First-principles data

formula; case; method; remark; substitution energy [eV]
delafossite InCuO2; Be substitutional on In, 1 out of 7; AM05; doubtful: it includes the strain energy of another functional's geometry; -0.07